Ta-Ti-Co compound Ta2TiCo9 in P-3m1, trigonal, uniaxial strain ε = -1.2% along [0001]
functional: EAM (force field)
E_strained − E_unstrained: 1.501 meV/atom
uniaxial tensile stress (negative in compression): -3.200 GPa

Sr2AsF in P4/mmm, tetragonal, (001) plane strained biaxially by -2%
functional: SevenNet-l3i5 (machine-learned potential)
E_strained − E_unstrained: 7.319 meV/atom
average in-plane normal stress (+ tensile, − compressive): -2.298 GPa

SnGeSeTe in P4mm, -1.5% uniaxial strain along [100]
functional: SevenNet-l3i5 (machine-learned potential)
E_strained − E_unstrained: 0.416 meV/atom
uniaxial tensile stress (negative in compression): -0.309 GPa

SnSb2O6 in R3, rhombohedral, uniaxial strain ε = +0.5% along [11-20]
functional: PBE+D3(BJ)
E_strained − E_unstrained: 0.032 meV/atom
uniaxial tensile stress (negative in compression): 0.087 GPa

Ge5SiN8 in I-4, tetragonal, (001) plane strained biaxially by +1.2%
functional: PET-MAD-S 1.6 (machine-learned potential)
E_strained − E_unstrained: 2.885 meV/atom
average in-plane normal stress (+ tensile, − compressive): 3.500 GPa

Pb2ZrTiO6 in Pmm2, +0.5% biaxial strain in the (010) plane
functional: DFT (LDA)
E_strained − E_unstrained: 0.473 meV/atom
average in-plane normal stress (+ tensile, − compressive): 1.069 GPa

CuAlAs2P2 in C2, -1.5% biaxial strain in the (001) plane
functional: DFT-PBEsol
E_strained − E_unstrained: 4.625 meV/atom
average in-plane normal stress (+ tensile, − compressive): -2.697 GPa

Mo4S7Se in P3m1, trigonal, (0001)-plane biaxial strain: -4.5%, cell clamped out of plane
functional: GFN1-xTB (tight binding)
remark: doubtful: it relaxed to a cell whose proportions differ from the given one's by over 8%
E_strained − E_unstrained: 46.31 meV/atom
average in-plane normal stress (+ tensile, − compressive): -9.924 GPa

Gd2EuO3 in Imm2, +4.5% uniaxial strain along [100], other dimensions held
functional: MACE-MPA-0 (machine-learned potential)
E_strained − E_unstrained: 13.93 meV/atom
uniaxial tensile stress (negative in compression): 4.848 GPa

InI (indium iodide), freestanding sheet, -0.5% in-plane uniaxial strain perpendicular to the shortest lattice vector
functional: PET-OMAD-S (machine-learned potential)
E_strained − E_unstrained: 0.024 meV/atom
2D uniaxial stress σ (positive in tension): -0.027 N/m

Ti-Ta-Nb-Ru compound Ti2TaNbRu4 in P4/mmm, tetragonal, uniaxial strain ε = +2% along [110]
functional: DFT (r2SCAN)
E_strained − E_unstrained: 3.365 meV/atom
uniaxial tensile stress (negative in compression): 3.161 GPa

WRe2S3Se3, freestanding sheet, -2% in-plane biaxial strain
functional: DFT-PBE
E_strained − E_unstrained: 10.11 meV/atom
avg. in-plane σ2D (tension > 0): -2.715 N/m

Cd2SSe in R3m, rhombohedral, (0001) plane strained biaxially by -3%
functional: DFT-PBEsol
E_strained − E_unstrained: 14.72 meV/atom
average in-plane normal stress (+ tensile, − compressive): -2.838 GPa

cubic BaTiO3 in Pm-3m, cubic, (001) plane strained biaxially by +1.6%
functional: DFT (LDA)
E_strained − E_unstrained: 6.886 meV/atom
average in-plane normal stress (+ tensile, − compressive): 5.713 GPa

SrCaTi2O6 in P4mm, +3.6% biaxial strain in the (001) plane
functional: MACE-MPA-0 (machine-learned potential)
E_strained − E_unstrained: 26.42 meV/atom
average in-plane normal stress (+ tensile, − compressive): 9.591 GPa

W-Cr compound W4Cr in R-3m, rhombohedral, (11-20) plane strained biaxially by -3%
functional: PET-OMat-S (machine-learned potential)
E_strained − E_unstrained: 44.86 meV/atom
average in-plane normal stress (+ tensile, − compressive): -16.58 GPa

GaAlP2 (gallium aluminum phosphide) in R3m, rhombohedral, (0001) plane strained biaxially by +3.6%
functional: DFT-PBEsol
E_strained − E_unstrained: 28.93 meV/atom
average in-plane normal stress (+ tensile, − compressive): 6.090 GPa

Mn6ZnGeC2 in P4/mmm, tetragonal, uniaxial strain ε = +1% along [001]
functional: SevenNet-l3i5 (machine-learned potential)
E_strained − E_unstrained: 0.784 meV/atom
uniaxial tensile stress (negative in compression): 2.103 GPa

La-Bi compound LaBi2 in Cmce, orthorhombic, (010) plane strained biaxially by +2%
functional: DFT-PBEsol
E_strained − E_unstrained: 7.928 meV/atom
average in-plane normal stress (+ tensile, − compressive): 1.996 GPa

CuRh2Se4 (copper rhodium selenide) in Fd-3m, cubic, (001) plane strained biaxially by +0.8%
functional: MACE-MPA-0 (machine-learned potential)
E_strained − E_unstrained: 0.999 meV/atom
average in-plane normal stress (+ tensile, − compressive): 0.976 GPa

Sn4SiGe3 in P3m1, trigonal, (0001) plane strained biaxially by +3%
functional: DFT (r2SCAN)
remark: doubtful
E_strained − E_unstrained: 19.42 meV/atom

Hf2GeSiO8 in I-4, tetragonal, (110)-plane biaxial strain: +2.4%, cell clamped out of plane
functional: MACE-MPA-0 (machine-learned potential)
E_strained − E_unstrained: 16.90 meV/atom
average in-plane normal stress (+ tensile, − compressive): 10.30 GPa

LaTa3O9 in C2/m, +1.6% uniaxial strain along [001]
functional: DFT-PBEsol
E_strained − E_unstrained: 1.968 meV/atom
uniaxial tensile stress (negative in compression): 2.973 GPa

MgSiN2 in R3m, rhombohedral, (0001) plane strained biaxially by +3%
functional: rSCAN
E_strained − E_unstrained: 23.59 meV/atom
average in-plane normal stress (+ tensile, − compressive): 11.19 GPa

2H-ZnSe, (0001) plane strained biaxially by +2%
functional: DFT-PBEsol
E_strained − E_unstrained: 6.678 meV/atom
average in-plane normal stress (+ tensile, − compressive): 2.451 GPa

Ga3AlSb4 in P3m1, +0.75% shear strain between [1-100] and [11-20]
functional: DFT-PBE
E_strained − E_unstrained: 0.090 meV/atom
σ_shear: 0.174 GPa

Ge2Bi2Te5 in Cm, monoclinic, uniaxial strain ε = -2% along [010]
functional: SevenNet-l3i5 (machine-learned potential)
E_strained − E_unstrained: 4.269 meV/atom
uniaxial tensile stress (negative in compression): -2.080 GPa

WMo3Te8 (tungsten molybdenum telluride) in Imm2, orthorhombic, uniaxial strain ε = -2.25% along [100]
functional: rev-vdW-DF2
E_strained − E_unstrained: 5.224 meV/atom
uniaxial tensile stress (negative in compression): -3.012 GPa

SiC2 in P-3m1, -0.5% biaxial strain in the (0001) plane
functional: DFT-PBEsol
E_strained − E_unstrained: 0.980 meV/atom
average in-plane normal stress (+ tensile, − compressive): -2.668 GPa

CsH2PO4 in P21, monoclinic, (001) plane strained biaxially by -0.8%
functional: PET-OMat-S (machine-learned potential)
E_strained − E_unstrained: 0.361 meV/atom
average in-plane normal stress (+ tensile, − compressive): -0.473 GPa

Al2AsSb in F-43m, cubic, (001)-plane biaxial strain: -1.5%, cell clamped out of plane
functional: MACE-MPA-0 (machine-learned potential)
E_strained − E_unstrained: 5.154 meV/atom
average in-plane normal stress (+ tensile, − compressive): -2.170 GPa

greenockite (CdS), uniaxial strain ε = -2.4% along [0001]
functional: PET-OMAD-S (machine-learned potential)
E_strained − E_unstrained: 2.843 meV/atom
uniaxial tensile stress (negative in compression): -1.513 GPa